Simulation summary

wurtzite AlN (space group P63mc), Be on Al's site next to Ca on Al's site, charge -1, spin 1/2, about C1 symmetry, nucleus: Al with 4 N at 1.88 to 1.90 Å, 4.35 Å from the atom with the most spin by HSE06 hybrid DFT (remark: the isotropic part lacks core polarization) -> principal ²⁷Al hyperfine coupling of smallest magnitude 7.43 MHz, principal ²⁷Al hyperfine coupling of second-largest magnitude 7.56 MHz, ²⁷Al principal hyperfine constant Aii (largest in magnitude) 16.2 MHz